Simulation summary

[DFT-HSE06] rock-salt TiN (Fm-3m), +2.4% shear strain between [001] and [110]: D(E) averaged from about 0.2 eV below to about 0.2 eV above E_F = 0.328 states/eV per atom, mean Fermi speed = 9.042 10⁵ m/s
[DFT-r2SCAN] Cd3Pt4Al (I4/mmm): mass density = 14.52 g/cm3, ⟨d_NN⟩ = 2.765 Å, unit-cell parameter a = 4.172 Å, lattice parameter c = 15.04 Å, mean Al-site bond distance (CN = 12) = 2.802 Å
[LAK] Ta2WNb3 (Amm2) (remark: doubtful: it includes the strain energy of another functional's geometry): formation energy per atom = 0.0 eV/atom
[DFT-PBEsol] Sc2Co3Ga (R-3m), -0.5% uniaxial strain along [1-100]: D(E) averaged from about 0.2 eV below to about 0.2 eV above E_F = 1.234 states/eV per atom, strain energy = 0.229 meV per atom, σ_uniaxial (tensile > 0) = -1.003 GPa